Computed values

According to DFT (r2SCAN), Mg2W3O8 in P6_3mc has a net magnetic moment μ of 0.00 μB per atom. According to DFT (r2SCAN), ScBeAs in P6_3/mmc has a net magnetic moment μ of 0.00 μB per atom. At the DFT (r2SCAN) level, Sr2LuBiO6 in P2_1/c shows a net magnetic moment μ of 0.00 μB per atom. According to DFT (r2SCAN), OsSi2 in C2/m has a net magnetic moment μ of 0.00 μB per atom. According to rev-vdW-DF2, ZrBr in R-3m has a net magnetic moment μ of 0.00 μB per atom. According to DFT (r2SCAN), MoRhB in Pnma has a net magnetic moment μ of 0.00 μB per atom. According to DFT (r2SCAN), NaCu2Si2 in I4/mmm has a net magnetic moment μ of 0.00 μB per atom. According to DFT (r2SCAN), DyZrB4 in P6/mmm (remark: 4f moments left out) has a net magnetic moment μ of 0.00 μB per atom. According to DFT (r2SCAN), Tl2Ac2CdSe5 in P3m1 has a net magnetic moment μ of 0.00 μB per atom. At the hybrid DFT (HSE06) level, Ag2PdO2 in Immm shows a net magnetic moment μ of 0.00 μB per atom. According to r2SCAN+rVV10, Ba2CaTeO6 in Fm-3m has a net magnetic moment μ of 0.00 μB per atom. According to r2SCAN+rVV10, Na2Ti2As2N in I4/mmm (remark: the magnetic order is undecided) has a net magnetic moment μ of 0.11 μB per atom.